DFT results

Sr3In2O5Se (P4/mmm) by r2SCAN meta-GGA => mean electron mass 0.23 m_e
NaAlSnPbO6 (R3) by DFT (PBEsol) => mean electron mass 0.26 m_e
As2SnSe5 (P1) by r²SCAN+D3(BJ) => mean electron mass 0.68 m_e
SrCaAuSb (F-43m) by DFT (PBEsol) => mean electron mass 0.13 m_e
BaPtSO6 (P312) by AM05 => mean electron mass 2.11 m_e
Rb2TeBrCl5 (Cm) by r²SCAN+D3(BJ)-ATM (remark: doubtful) => mean electron mass 0.61 m_e
Ac2AlInTe4 (Pm) by r2SCAN meta-GGA => mean electron mass 0.38 m_e
AlVO4 (F-43m) by r2SCAN meta-GGA => mean electron mass 3.44 m_e
Sr2YAgSe4 (P2/m) by DFT (PBEsol) => mean electron mass 0.41 m_e
MgAg2GeSSe3 (Cm) by MS2 => mean electron mass 0.13 m_e
Al4CS4 (Cmc2_1) by DFT-LDA => mean electron mass 0.33 m_e
Sc2InYN4 (Cmmm) by rMS-RPBEl => mean electron mass 0.33 m_e
CsClI6 (R-3m) by DFT-LDA (remark: doubtful: the gap is so narrow that the bands may be inverted) => mean electron mass 0.26 m_e
La2YLuO6 (P2_1/c) by DFT (PBEsol) => mean electron mass 2.00 m_e
Al2B2P3Sb (R3m) by r²SCAN+SOC => mean electron mass 0.36 m_e
CaCu2O4 (Pmna) by r2SCAN meta-GGA (remark: doubtful) => mean electron mass 1.34 m_e
Sr4SSe3 (Pmmm) by r2SCAN meta-GGA (remark: doubtful) => mean electron mass 0.40 m_e
Cu2ThBr6 (P-31m) by SCAN (remark: doubtful) => mean electron mass 0.52 m_e
TlAg2InCl6 (R-3) by r2SCAN meta-GGA => mean electron mass 0.58 m_e
Ba5MgS6 (C2/m) by r2SCAN meta-GGA (remark: doubtful) => mean electron mass 0.48 m_e
NaInS2 (P-3m1) by TASK => mean electron mass 0.59 m_e
Ca2CdSeO6 (R-3) by r2SCAN meta-GGA => mean electron mass 0.48 m_e
RbHCl2 (I4/mcm) by DFT (PBEsol) => mean electron mass 0.41 m_e
Au3TaS3Te (R3m) by BEEF-vdW => mean electron mass 0.25 m_e
BaAsO3 (Fm-3m) by DFT-LDA => mean electron mass 0.24 m_e
Hf2N2Se (Immm) by DFT (PBEsol) (remark: doubtful) => mean electron mass 0.41 m_e
NbOBr2I (C2/m) by DFT (PBEsol) => mean electron mass 2.10 m_e
NaLa2CsTe4 (P2/m) by vdW-DF3-opt2 (remark: doubtful) => mean electron mass 0.55 m_e
LiNa3I4 (I-42m) by DFT (PBEsol) => mean electron mass 0.34 m_e
Sn5PbSi4Ge2 (P1) by HSE06 hybrid DFT => mean electron mass 0.03 m_e
VN2F4 (P-1) by rVV10 (remark: doubtful) => mean electron mass 9.01 m_e
Li2ZrCl6 (R-3) by optB88-vdW (remark: doubtful) => mean electron mass 3.27 m_e